Calculated properties

DFT-r2SCAN run on Ti5CuZn2 (I4/mmm) finished: electrons per atom (filled shells, Ti 3d) = 3.1, band centre from the Fermi level (filled shells, Ti 3d) = -1.37 eV, electrons per atom (filled shells, Cu 3d) = 9.6, band centre from the Fermi level (filled shells, Cu 3d) = -3.20 eV, electrons per atom (filled shells, Zn 3d) = 9.9, band centre from the Fermi level (filled shells, Zn 3d) = -7.26 eV
DFT-r2SCAN run on rhombohedral CaRuO3 (R-3c) finished: electrons per atom (filled shells, Ru 4d) = 5.9, band centre from the Fermi level (filled shells, Ru 4d) = -4.13 eV, electrons per atom (filled shells, O 2p) = 5.0, band centre from the Fermi level (filled shells, O 2p) = -4.57 eV
DFT-r2SCAN run on KCeP2S6 (P21/c) finished: electrons per atom (filled shells, S 3p) = 4.6, band centre from the valence band top (filled shells, S 3p) = -2.95 eV
r²SCAN+U run on CsCoVF6 (P-1) finished: electrons per atom (filled shells, F 2p) = 5.7, band centre from the valence band top (filled shells, F 2p) = -4.78 eV
DFT-r2SCAN run on tetragonal Er5Au2Bi (I4/mcm) finished: electrons per atom (filled shells, Er 5d) = 2.1, band centre from the Fermi level (filled shells, Er 5d) = -1.93 eV, electrons per atom (filled shells, Au 5d) = 9.5, band centre from the Fermi level (filled shells, Au 5d) = -5.26 eV, electrons per atom (filled shells, Bi 6s) = 1.6, band centre from the Fermi level (filled shells, Bi 6s) = -11.38 eV
DFT-r2SCAN run on tetragonal Sr2RhIr3Ge4 (P-4m2) finished: electrons per atom (filled shells, Ge 4p) = 2.9, band centre from the Fermi level (filled shells, Ge 4p) = -3.85 eV
r²SCAN+rVV10 run on orthorhombic RbTl2Sn2Cl7 (Imm2) finished: electrons per atom (filled shells, Rb 4p) = 6.0, band centre from the valence band top (filled shells, Rb 4p) = -10.48 eV, electrons per atom (filled shells, Tl 6s) = 1.9, band centre from the valence band top (filled shells, Tl 6s) = -4.14 eV, electrons per atom (filled shells, Tl 6p) = 0.8, electrons per atom (filled shells, Sn 5s) = 1.8
DFT-r2SCAN run on Cs3KRu2O8 (P-3m1) finished: electrons per atom (filled shells, O 2p) = 4.8, band centre from the valence band top (filled shells, O 2p) = -3.69 eV
DFT-r2SCAN run on hexagonal Ti3Mn2Ga3 (P-62m) finished: electrons per atom (filled shells, Ga 4p) = 2.4, band centre from the Fermi level (filled shells, Ga 4p) = -3.10 eV
DFT-r2SCAN run on monoclinic La2RhPdZn (P21/m) finished: electrons per atom (filled shells, Pd 4d) = 9.3, band centre from the Fermi level (filled shells, Pd 4d) = -3.19 eV, electrons per atom (filled shells, Zn 3d) = 10, band centre from the Fermi level (filled shells, Zn 3d) = -7.23 eV
r²SCAN+rVV10 run on AsTeS3 (P21/c) finished: electrons per atom (filled shells, As 4s) = 1.8, band centre from the valence band top (filled shells, As 4s) = -10.98 eV, electrons per atom (filled shells, As 4p) = 2.7, electrons per atom (filled shells, Te 5s) = 1.9, band centre from the valence band top (filled shells, Te 5s) = -11.47 eV, electrons per atom (filled shells, Te 5p) = 3.3
DFT-r2SCAN run on hexagonal FeCu3 (P-6m2) finished: electrons per atom (filled shells, Fe 3d) = 6.8, band centre from the Fermi level (filled shells, Fe 3d) = -2.79 eV, electrons per atom (filled shells, Cu 3d) = 9.8, band centre from the Fermi level (filled shells, Cu 3d) = -3.04 eV